With RPBE on rescaled r²SCAN geometries, we obtain for a free-standing (112̄0) slab, 0.21 nm thick, of Pd₂Al₃ in P3̄m1 (1-atomic-layer slab, [11̄00] transport direction, 300 K) (remark: not checked against measurements) a width-normalized ballistic conductance of 2.79 G₀/nm, a ballistic conductance per unit area of 1.01 ×10¹⁵ S/m², a (G_bal/A)/(G_bal/A)_bulk of 1.80 and a relative conductivity σ/σ_bulk (constant-τ approximation, same τ for both) of 1.34. With PBEsol on rescaled r²SCAN geometries, we obtain for a free-standing 0.41 nm thick (10-11) film of VSi2 in P6222 (9 atomic layers, both faces Si-terminated and cut 0.60 Å above the next Si layer, 300 K, current along [11-2-3]) (remark: not checked against measurements; very sensitive to the Fermi level) a width-normalized ballistic conductance of 1.08 G₀/nm, a ballistic conductance per unit area of 0.206 ×10¹⁵ S/m², a (G_bal/A)/(G_bal/A)_bulk of 0.440, a relative conductivity σ/σ_bulk (constant-τ approximation, same τ for both) of 0.182 and a majority-spin ballistic conductance fraction G_maj/(G_maj + G_min) of 47 %. Calculations on a free-standing 1.26 nm thick (100) film of Cu3Al in Pmmn (with the a axis shorter than b, 6 atomic layers, 300 K, current along [010]) with PBEsol on rescaled r²SCAN geometries (remark: not checked against measurements) yield a ballistic conductance per unit width at E − EF = -0.2 eV of 14.6 G₀/nm, a ballistic conductance per unit width at E − EF = -0.1 eV of 14.4 G₀/nm, a ballistic conductance per unit width at E − EF = +0.1 eV of 14.6 G₀/nm and a ballistic conductance per unit width at E − EF = +0.2 eV of 15.1 G₀/nm. With PBEsol + non-self-consistent spin-orbit coupling on rescaled r²SCAN geometries, we obtain for a free-standing 1.12 nm thick (111) film of OsAl in Pm-3m (13 atomic layers, both faces Al-terminated, 300 K, current along [10-1]) (remark: not checked against measurements) a ballistic conductance per unit width at E − EF = -0.2 eV of 10.8 G₀/nm, a ballistic conductance per unit width at E − EF = -0.1 eV of 10.7 G₀/nm, a ballistic conductance per unit width at E − EF = +0.1 eV of 9.56 G₀/nm and a ballistic conductance per unit width at E − EF = +0.2 eV of 9.40 G₀/nm. Calculations on a free-standing (101) slab, 1.86 nm thick, of Ru₂Al₃ in I4/mmm (31 atomic layers, symmetric Al termination, as-cut d12 = 0.58 Å to the subsurface Al layer, T = 300 K, I ∥ [010]) with PBEsol on rescaled r²SCAN geometries (remark: not checked against measurements) yield a width-normalized ballistic conductance of 12.6 G₀/nm, a ballistic conductance per unit area of 0.525 ×10¹⁵ S/m², a (G_bal/A)/(G_bal/A)_bulk of 1.07 and a relative conductivity σ/σ_bulk (constant-τ approximation, same τ for both) of 0.721. With r²SCAN, we obtain for a free-standing (0001) slab, 1.28 nm thick, of WC (tungsten carbide) in P6̄m2 (9 atomic planes, W termination on each side, ordered F adsorption on the top surface at 6.8 atoms nm⁻², [112̄0] transport at 300 K) (remark: not checked against measurements) a ballistic conductance per unit width at E − EF = -0.2 eV of 5.39 G₀/nm, a ballistic conductance per unit width at E − EF = -0.1 eV of 5.27 G₀/nm, a ballistic conductance per unit width at E − EF = +0.1 eV of 5.56 G₀/nm and a ballistic conductance per unit width at E − EF = +0.2 eV of 5.38 G₀/nm. Calculations on a free-standing 0.35 nm thick (111) film of AuAl2 in Fm-3m (3 atomic layers, both faces Al-terminated and cut 0.87 Å above the next Au layer, 300 K, current along [1-21]) with PBEsol on rescaled r²SCAN geometries (remark: not checked against measurements) yield a width-normalized ballistic conductance of 4.48 G₀/nm, a ballistic conductance per unit area of 1.00 ×10¹⁵ S/m², a (G_bal/A)/(G_bal/A)_bulk of 1.34 and a relative conductivity σ/σ_bulk (constant-τ approximation, same τ for both) of 1.33. With r²SCAN, we obtain for a free-standing (100) slab, 2.23 nm thick, of TaC (tantalum carbide) in Fm3̄m (10-layer slab at 300 K, current in the [011] direction) (remark: not checked against measurements) a ballistic conductance per unit width at E − EF = -0.2 eV of 27.2 G₀/nm, a ballistic conductance per unit width at E − EF = -0.1 eV of 28.2 G₀/nm, a ballistic conductance per unit width at E − EF = +0.1 eV of 29.8 G₀/nm and a ballistic conductance per unit width at E − EF = +0.2 eV of 33.7 G₀/nm. With r²SCAN, we obtain for a free-standing (100) slab, 1.32 nm thick, of TaN (tantalum nitride) in Fm3̄m (6-layer slab at 300 K, current in the [011] direction) (remark: not checked against measurements) a ballistic conductance per unit width at E − EF = -0.2 eV of 20.9 G₀/nm, a ballistic conductance per unit width at E − EF = -0.1 eV of 21.2 G₀/nm, a ballistic conductance per unit width at E − EF = +0.1 eV of 20.4 G₀/nm and a ballistic conductance per unit width at E − EF = +0.2 eV of 20.2 G₀/nm. With RPBE on rescaled r²SCAN geometries, we obtain for a free-standing (111) slab, 1.07 nm thick, of ScAl in Pm3̄m (conduction along [101̄] at 300 K, 11 layers of atoms, each face ending in aluminum) (remark: not checked against measurements) a ballistic conductance per unit width at E − EF = -0.2 eV of 3.64 G₀/nm, a ballistic conductance per unit width at E − EF = -0.1 eV of 3.87 G₀/nm, a ballistic conductance per unit width at E − EF = +0.1 eV of 3.73 G₀/nm and a ballistic conductance per unit width at E − EF = +0.2 eV of 1.91 G₀/nm. Calculations on a free-standing (010) slab, 1.58 nm thick, of TiSi₂ (titanium disilicide) in Cmcm (11 atomic planes, Si termination top and bottom, bulk-truncated d12(Si–Ti) = 1.99 Å, 300 K, I ∥ [100]) with RPBE on rescaled r²SCAN geometries (remark: not checked against measurements) yield a width-normalized ballistic conductance of 10.5 G₀/nm, a ballistic conductance per unit area of 0.509 ×10¹⁵ S/m², a (G_bal/A)/(G_bal/A)_bulk of 1.43 and a relative conductivity σ/σ_bulk (constant-τ approximation, same τ for both) of 1.51. Calculations on a free-standing (101̄1) slab, 0.78 nm thick, of TaSi₂ (tantalum disilicide) in P6₂22 (20 atomic layers, symmetric Si termination, as-cut d12 = 0.67 Å to the subsurface Si layer, T = 300 K, I ∥ [112̄3̄]) with RPBE on rescaled r²SCAN geometries (remark: not checked against measurements) yield a width-normalized ballistic conductance of 1.93 G₀/nm, a ballistic conductance per unit area of 0.190 ×10¹⁵ S/m², a (G_bal/A)/(G_bal/A)_bulk of 0.512 and a relative conductivity σ/σ_bulk (constant-τ approximation, same τ for both) of 0.168.